Simulation summary

Within DFT (PBE), GaInNAs in R3m is found to have a density of 5.720 g/cm³, a mean distance to the nearest neighbour of 2.272 Å, a lattice constant a of 3.789 Å, a lattice constant c of 38.32 Å and a mean distance from the N site to its 4 nearest neighbours of 2.241 Å.

MnAsO3 in R3m was studied in DFT (PBEsol), where its density equals 4.728 g/cm³, its mean distance to the nearest neighbour equals 1.874 Å, its lattice constant a equals 5.469 Å, its lattice constant c equals 7.235 Å and its mean distance from the Mn site to its 6 nearest neighbours equals 2.008 Å.

NaBiF2I2 in P4mm was studied in DFT (PBE), where its density equals 5.338 g/cm³, its mean distance to the nearest neighbour equals 2.719 Å, its lattice constant a equals 4.358 Å, its lattice constant c equals 8.579 Å and its mean distance from the I site to its 13 nearest neighbours equals 3.705 Å.

RuNb in R-3m was studied in DFT (PBEsol), where its density equals 10.41 g/cm³, its mean distance to the nearest neighbour equals 2.753 Å, its lattice constant a equals 2.844 Å, its lattice constant c equals 13.26 Å and its shortest distance from Ru to another atom equals 2.753 Å.